DFT results

Nd-doped wurtzite AlN with Nd on 4.17% of cation sites, zero external stress, random alloy modelled by one Al46Nd2N48 SQS by r2SCAN+rVV10 (remark: the same calculation in HSE06 missed its lab check; 4f levels left out) → theoretical band gap (counting any defect levels) 4.34 eV
H2S on an amorphous SiO2 film surface with [OH] = 4.1 nm⁻², 0.69 intact molecules per nm² by RPBE-D3//r2SCAN+rVV10 (remark: the same calculation in r2SCAN+rVV10 missed its lab check; one small patch, and a learned potential made the glass; the surface is metastable, as it has a lower form) → adsorption energy (negative if bound) -0.51 eV
reaction MoCp(CO)2(NO)(g) + 3 NH3(g) → Mo(s) + 4 HCN(g) + 3 CO(g) + 5 H2(g) by RPBE//rev-vdW-DF2 (remark: this method missed its lab check, putting depositions too far uphill) → electronic reaction energy 8.47 eV, reaction free energy with each gas at 1 bar (200 °C) 1.70 eV, reaction free energy with each gas at 1 bar (300 °C) 0.58 eV, reaction free energy with each gas at 1 bar (400 °C) -0.55 eV
zinc blende ZnO doped with 8.33% Cd on the cation sites, zero external stress, random alloy modelled by one Zn44Cd4O48 SQS by HSE06 on r2SCAN+rVV10 geometries (remark: not checked against measurements) → highest filled level relative to the wurtzite phase's (aligned at the anions) 0.01 eV, lowest empty level relative to the wurtzite phase's (aligned at the anions) -0.12 eV
tetragonal Al3Zr (#139), D0_23 structure by RPBE + defect scattering theory (remark: not checked against measurements) → residual resistivity per at.% of excess Al (dilute limit, with Zr vacancy as the compensating defect) 59.3 μΩ cm, residual resistivity per at.% of excess Zr (dilute limit, with Zr on Al's site as the compensating defect, at the 4e Al site) 28.3 μΩ cm
hexagonal TaSi2 (#180), complex of one Si atom on an Ta site and one Ta vacancy by PBEsol + transition-state theory with r2SCAN vibrations (remark: the same calculation in r2SCAN missed its lab check on diffusion in compounds; a lower path may exist) → log10 of the defect's own diffusion coefficient in cm²/s at 300 °C (in the basal plane) -44.9
β-Ga2O3 (#12), substitutional Zn on the Ga site, charge 0, spin 1/2, on the Ga site with 4 O at a mean 1.84 Å, about Cs symmetry, nucleus: Ga with 4 O at 1.83 to 1.87 Å, 4.43 Å from the atom with the most spin, mean of 2 alike by DD-PBE0 on HSE06 geometries (remark: the isotropic part lacks core polarization) → isotropic ⁶⁹Ga hyperfine coupling a -2.79 MHz, axial ⁶⁹Ga hyperfine coupling b (A∥ = a + 2b) 0.75 MHz
TiN(111) with θ(O) = 1 at the next N sites and θ(H) = 1/3 on top of the O, reaction O-[C5H13O2Si]* + MoCl5 → O-MoCl4* + [C5H13O2Si]Cl at a full inhibitor layer of trimethoxy(propyl)silane (bound by Si(nPr)(OMe)3 + H* → SiC5H13O2* + CH4O; 1.8 per nm²), lateral cell area: 1.62 nm² by r2SCAN+rVV10 (remark: not checked against measurements) → transition-state energy (relative to the separated reactants) 0.34 eV, reaction energy (from the separated reactants to the adsorbed products) -1.04 eV, reaction energy (from the separated reactants to the separated products) -0.64 eV
bare (111)-oriented rhodium surface, surface Rh atom (bonded to 9 Rh, and to C and Ga of the adsorbate; 0.2 Å above the adsorbate-free surface's top heavy atom) beside reacted GaMe3 (split into CH3Ga (on Rh) and 2 × CH3 (on Rh)), areal coverage of 1.01 per square nanometer by r2SCAN ΔSCF on r2SCAN+rVV10 geometries (remark: its lab check passed, but had no case like this; other products may be lower) → core-level Rh 3d5/2 binding energy (from the Fermi level, calibrated to one measured line) 307.13 eV, core-level Rh 3d5/2 binding-energy shift (relative to the substrate's own line) -0.09 eV, initial-state part of the Rh 3d5/2 shift (relative to the substrate's own line) -0.32 eV, final-state (screening) part of the Rh 3d5/2 shift (relative to the substrate's own line) 0.23 eV
melt-quenched amorphous InGaZnO4 (quench rate 3 K/ps), O atom (bonded to 1 In and 3 Zn; to 2 In and 1 Zn without the defect; 2.15 Å from the defect) at an O vacancy holding one H (charge -1; as H on metal; the missing O was bonded to 2 In and 1 Zn; nearest metals Zn at 1.4 Å, Ga at 1.5 Å, In at 2.4 Å, Zn at 2.9 Å and Zn at 3.5 Å) by DFT-r2SCAN (remark: not checked against measurements; a learned potential made the glass; metals trap two of the electrons, and in HSE06 such forms are almost never as stable as charge +1; without the cell's charged background, about 0.2 eV higher per unit of positive charge; with the core hole its sign may differ) → initial-state O 1s binding-energy shift (relative to its element's mean in the defect-free film) -0.33 eV, initial-state O 1s binding-energy shift (relative to the same atom without the defect) 0.15 eV
bare Si(100), with buckled dimers (p(2×2)), C atom (bonded to H, 2 C and Pt) of intact adsorbed Pt(MeCp)Me3, coverage 0.85 per nm² by PBEsol ΔSCF on r2SCAN+rVV10 geometries (remark: not checked against measurements; partly dissociated, with a bond stretched by over 18%; at best metastable, as a reacted form is lower; less sure, as electrons probably drifted into a level that the hole pulls down) → core-level C 1s binding-energy shift (relative to C bonded to H, 2 C and Pt in gaseous Pt(MeCp)Me3, 1.41, 1.43 and 2.33 Å from its heavy neighbours) -0.89 eV
sp²-bonded amorphous BN, one Xe atom, passing through the bottleneck of one cell (ring of 8 B and 8 N), centred 2.44 Å from the nearest atom of the undeformed glass, tightest contact Xe to B at 2.63 Å by r2SCAN+rVV10 (remark: the glass is a bond-switching model) → length of the hop over the barrier 6.1 Å, largest net move of an atom of the glass in the hop over the barrier 0.6 Å, barrier of that single hop from its shallower side (at coarser settings) 1.68 eV, barrier of that single hop from its deeper side (at coarser settings) 2.77 eV
Co (P63/mmc), cleavage through a sheet of Ge on Co sites in the (0001) plane, 4.78 Ge per nm² or 1 per 4 primitive cells of the plane, neutral cell, cut between atomic planes 1.98 Å apart by RPBE on rescaled PBEsol geometries (remark: not checked against measurements) → change in the rigid work of separation per Ge atom (from the pure crystal's) -1.03 eV, peak traction (in rigid separation, estimated at PBEsol's peak opening) 24.4 GPa, relative change in the peak traction (from the pure crystal's, estimated at PBEsol's peak opening) -15.7 %
gas-phase reaction cyclo[C(CH3)(SiI3)CHCHCHCH] → cyclo[C(CH2)CHCHCHCH] + SiHI3 by transition-state theory on PBE0-D3(BJ) with Lindemann falloff (remark: the same calculation in ωB97M-V missed its lab check on main-group rates) → log10 of the rate constant in s⁻¹ (300 °C, in 100 Pa of N2) -15.0
first intermediate in the aqueous cleavage of the Hf-O bond of Hf(OH)3-OSi(OH)3 (a cluster model of a silicate of Hf) by HF with H3O⁺, 3 further explicit waters, etchant at 1 mol/L, its parts already together, a path on which the metal first binds the new group; at this point: with the bond whole and a new group other than water on the metal by ωB97M-V/SMD//B3LYP-D4 → Hf-O Wiberg bond order (bond to the leaving group) 0.79, intrinsic atomic orbital charge on the central Hf 1.79 e, intrinsic atomic orbital charge on the leaving O -0.94 e, Hf-F Wiberg bond order (new bond) 0.70
chlorine transfer from adsorbed MoOCl to the Si-terminated (10-11) surface of hexagonal MoSi2 to form adsorbed MoO by optB88-vdW//rev-vdW-DF2 (remark: the same calculation in rev-vdW-DF2 missed its lab check) → activation barrier from the adsorbed reactant 0.95 eV
bare W(110), band of the in-plane vibration of H bonded to three W (the lower in wavenumber of 2 such; one mode per cell) at the reacting site before the step Cl* + H* → HCl (earlier: HCl dissociates at a bond to H), 1.1 nm² cell by rev-vdW-DF2 (remark: not checked against measurements) → infrared intensity (per cell, field normal to the surface) 0.0 km/mol
(2×2)-O/Ru(0001) (0.25 ML, hcp hollow), C atom (bonded to 3 F and C; one of 2 alike) of intact adsorbed hexafluoroacetylacetone (enol), areal coverage of 0.99 per square nanometer by r2SCAN+rVV10 → shortest bond length C-F 1.33 Å, longest bond length C-F 1.38 Å, bond length C-C 1.54 Å, height above the adsorbate-free surface's top heavy atom 1.8 Å
adsorbed H2O on Al/Sc-terminated Al3Sc(111) by rev-vdW-DF2 (remark: this method missed its lab check) → adsorption energy (negative if bound) -0.75 eV
a-HfO2 with a surface OH coverage of 6.7 per nm², reaction O-H* + MoO2Cl2 → O-MoO2Cl* + HCl at a full inhibitor layer of aniline (bound by aniline + OH* → C6H6N* + H2O; 4.2 per nm²), less one molecule per cell,, lateral cell area: 1.19 nm² by HSE06-D3(BJ)//r2SCAN+rVV10 (remark: not checked against measurements; one patch of a glass that a learned potential made) → reaction energy (from the separated reactants to the separated products) -0.64 eV
cubic C (#227), Mg substitutional, ground-state configuration in each charge state by DD-r2SCAN → transition level above valence band (-1/-2) 3.10 eV, pressure coefficient of the transition level's height above the valence band (-1/-2) 2 meV/GPa, pressure coefficient of the transition level's depth below the conduction band (-1/-2) 3 meV/GPa
gas-phase dissociative ionization e⁻ + Rh(cod) → Rh + cod⁺ + 2 e⁻, cod: 1,5-cyclooctadiene by PBE0-D3(BJ)//ωB97X-D3(BJ) (remark: not checked against measurements; a ground state's spin is unsure; an atom's spin-orbit lowering may be too small) → thermochemical threshold energy at 0 K 11.16 eV
Cl_O in amorphous In-Ga-Zn-O (In:Ga:Zn = 1:3:6), nearest neighbors of the original O atom: Ga (1.85 Å), Zn (1.96 Å), Zn (2.05 Å), In (2.63 Å) by HSE06 (relaxed in HSE06) (remark: a learned potential made the glass; not checked against measurements; one site in one model) → transition level below conduction band (+1/-1) -0.65 eV
saturated AlN(10-10) with one Al–NH2 bond per topmost Al and one N–H bond per topmost N, band of the free N-H stretch of hydrogen-bonded NH2 bonded to Al (one mode per cell) at the reacting site after the step N-H* + HfCl4 → N-HfCl3* + HCl, lateral cell size 0.9 nm² by rev-vdW-DF2 (remark: not checked against measurements; the product may have lower forms) → infrared intensity (per cell, field normal to the surface) 0.1 km/mol
B-doped wurtzite AlN with B on 16.7% of cation sites, (0001) film, ε_xx = ε_yy = +1%, single SQS cell (Al40B8N48), single ferroelectric domain by r2SCAN+rVV10 (remark: not checked against measurements) → elastic constant C11 413 GPa, elastic constant C12 133 GPa, elastic constant C13 118 GPa, elastic constant C33 382 GPa, elastic constant C44 134 GPa
amorphous In2O3 (a-In2O3), In atom (neighbours O at 2.08, 2.19, 2.21, 2.23 and 2.48 Å; H at 1.82 Å; nearest metal In at 3.29 Å; 1.82 Å from the defect) at interstitial H (charge -1; as H on metal; nearest metals In at 1.8 Å, In at 2.0 Å, In at 3.1 Å, In at 3.4 Å and In at 3.4 Å) by HSE06 ΔSCF on r2SCAN geometries (remark: not checked against measurements; a learned potential made the glass; usually not the lowest form at this charge; includes a lasting rearrangement of the glass; without the cell's charged background, about 0.2 eV higher per unit of positive charge) → core-level In 3d binding-energy shift (relative to its element's mean in the defect-free film) -0.15 eV
a parallel bilayer of MoSe2 on WSe2 in AbA AbA stacking, sites lettered from the bottom, anions in capitals, strained to a common lattice by r2SCAN+rVV10 (remark: not checked against measurements) → energy relative to AbA BcB stacking 70.81 meV per unit cell, interlayer spacing between the facing atomic planes 3.877 Å, electrostatic potential step (vacuum above minus below) -16.5 mV
chlorine-passivated silicon (001) 2×1 surface with one buried Ge atom just under the reaction site, reaction SiCl2(g) + Cl* → SiCl3* (insertion in a surface bond) at a surface Si atom, 2.36 nm² slab cell by r2SCAN+rVV10 (remark: not checked against measurements) → activation barrier (from the adsorbed state) 0.30 eV, transition-state energy (relative to the separated reactants) 0.03 eV, reverse barrier 1.70 eV, overall barrier (largest rise from any state to a later one) 0.30 eV
amorphous indium gallium zinc oxide with an atomic ratio of In:Ga:Zn = 4:2:3, H atom (neighbours Ga at 1.81 Å (which has 4 O), In at 1.84 Å (4 O); nearest O at 2.31 and 2.39 Å) at interstitial H (charge -1; as H on metal; nearest metals Ga at 1.8 Å, In at 1.8 Å, Zn at 2.5 Å, In at 2.8 Å and Ga at 2.8 Å) by LAK on r2SCAN geometries (remark: such values missed their lab check, which had only other elements; a learned potential made the glass; usually not the lowest form at this charge) → quadrupole coupling C_Q of ²H 0.066 MHz, field-gradient asymmetry η 0.13
gas-phase ion-pair formation e⁻ + InH(OMe) → InH⁺ + OCH3⁻ + e⁻ by B2GP-PLYP-D3(BJ)//ωB97X-D3(BJ) (remark: not checked against measurements) → thermochemical threshold energy at 0 K 8.28 eV
theta-TaN (P-6m2), Al on Ta's site by DFT-PBEsol (remark: not checked against measurements) → relaxation volume -1.9 Å³, slope of the formation energy with tensile biaxial strain in the (001) plane 75 meV/%, slope of the formation energy with tensile strain under uniaxial stress along [100] 26 meV/%
amorphous In-Ga-O with In:Ga = 2:1, In atom (bonded to 5 O; 3.28 Å from the defect) at interstitial H (charge -1; as a hydroxyl; nearest metals Ga at 2.4 Å, In at 2.7 Å, In at 2.8 Å, In at 2.8 Å and In at 3.2 Å) by LAK on r2SCAN geometries (remark: such values missed their lab check, which had only other elements; a learned potential made the glass; it may ionize in a larger cell; metals trap two of the electrons, and in HSE06 such forms are almost never as stable as charge +1) → quadrupole coupling C_Q of ¹¹⁵In 256 MHz